Simulation summary

At the r²SCAN level, Ba₂EuPoO₆ [C2/m] shows a V/N of 16.6 A^3/atom.

At the r2SCAN+U level, Sr₃MnFeO₇ [I4mm] shows a V/N of 12.2 A^3/atom.